First-principles data

[r²SCAN+rVV10] polar Pca2_1 Hf0.5Zr0.5O2(001) slab between the O faces of two RuO2(100) electrodes shorted together, 8 cation planes thick, ordered alloy, rutile RuO2 strained to fit the film, abrupt single-domain model, polarization counted from cubic fluorite, with 1/2 O removed and 1/2 N added for each outermost cation at its top interface, polarized toward the top interface, at the interface that the polarization points toward (remark: not checked against measurements; an electrode reconstructed; the film became distorted at an interface; the film reconstructed here): interfacial Zr–O contact density (Zr in the film, O in the electrode) = 6.3 per nm², minimum distance between Zr in the film and O in the electrode = 2.02 Å, average length of interfacial contacts between Zr atoms of the film and O atoms of the electrode = 2.15 Å, interfacial O–Ru contact density (O in the film, Ru in the electrode) = 3.8 per nm², minimum distance between O in the film and Ru in the electrode = 2.03 Å, average length of interfacial contacts between O atoms of the film and Ru atoms of the electrode = 2.06 Å